Simulation summary

LaLuO3 (space group P3m1) by HSE06@PBE => calculated smallest direct gap 6.039 eV [observed: LaLuO3 (perovskite, Pnma): optical gap = 5.6 eV]
ordered Hf<sub>0.25</sub>Ti<sub>0.75</sub>O<sub>2</sub> (space group #8), under +3.6% shear between [001] and [010] by DFT (LDA) => calculated smallest direct gap 2.957 eV
Mg<sub>2</sub>LaTaO<sub>6</sub> (space group #12) by DFT-PBE => calculated smallest direct gap 3.258 eV
ilmenite-type ZnGeO<sub>3</sub> by PBEsol+D3(BJ) => calculated smallest direct gap 2.451 eV
GeSi<sub>2</sub>O<sub>6</sub> (space group #21), +1.6% axial strain along [001] at fixed cross-section by GLLB-SC => calculated smallest direct gap 7.592 eV
Na<sub>3</sub>P (space group #225) by HSEsol => calculated smallest direct gap 1.314 eV
PbGe<sub>3</sub>Se<sub>4</sub> (space group #8) by HSE06@PBE => calculated smallest direct gap 0.539 eV
artroeite (H<sub>2</sub>PbAlO<sub>2</sub>F<sub>3</sub>), (001) biaxial strain, ε = -1.2% by HSE06@PBE => calculated smallest direct gap 5.984 eV
LaAlTa<sub>2</sub>S<sub>8</sub> (space group #8), (001) biaxial strain, ε = -3% by HSE06@PBE => calculated smallest direct gap 1.951 eV
SbF<sub>3</sub> (space group #225) by HSE06@PBE => calculated smallest direct gap 5.291 eV
CrO3 (space group Ama2) by DFT (LDA) => calculated smallest direct gap 1.885 eV [observed: optical gap = 2.0 eV]
ZnSnO<sub>2</sub>, ultrathin sheet by PBE+D3 => calculated smallest direct gap 3.298 eV